Calculated properties

Ca4Ga2Al (space group R-3m)
functional: r2SCAN
cell volume per atom: 27.8 Å³ per atom

SrAg5In (space group I-4m2)
functional: AM05
cell volume per atom: 20.3 Å³ per atom

LuScV2O8 (space group I-4m2)
functional: HSE06
cell volume per atom: 12.2 Å³ per atom

CuBi2ReO6 (space group C2/m)
functional: HISS
cell volume per atom: 13.5 Å³ per atom

Re2N (space group P6_3/mmc)
functional: r2SCAN+rVV10
cell volume per atom: 11.3 Å³ per atom

Ag2InGaSe2Te2 (space group C2), +1% biaxial strain in the (001) plane
functional: PBEsol
cell volume per atom: 28.8 Å³ per atom

BaZnIn3 (space group I4mm)
functional: r2SCAN+SOC
cell volume per atom: 27.4 Å³ per atom

Sn5Si7 (space group Cm), at 3 GPa
functional: PET-OMAD-S (machine-learned potential)
cell volume per atom: 25.6 Å³ per atom

RbSc2Cl7 (space group Cmmm), +1.5% biaxial strain in the (001) plane
functional: LDA
cell volume per atom: 25.1 Å³ per atom

BaSrAgBi (space group F-43m), at 6 GPa
functional: BLYP
cell volume per atom: 31.9 Å³ per atom

Ba2ZnGe (space group R3m)
functional: optB86b-vdW
cell volume per atom: 36.7 Å³ per atom

Hf2InN (space group P6_3/mmc), +1% biaxial strain in the (11-20) plane
functional: PET-MAD-S 1.6 (machine-learned potential)
cell volume per atom: 17.1 Å³ per atom

ZnRh2NiC (space group P4/mmm)
functional: HISS
cell volume per atom: 11.7 Å³ per atom

HfTiSe2Te2 (space group P2/m), +2% uniaxial strain along [010]
functional: HSE06+D3(BJ)
cell volume per atom: 24.7 Å³ per atom

Ag2Al2Se3S (space group C2)
functional: PET-OMAD-S (machine-learned potential)
cell volume per atom: 23.1 Å³ per atom

ScAuPtZn (space group F-43m)
functional: HSE06
cell volume per atom: 16.8 Å³ per atom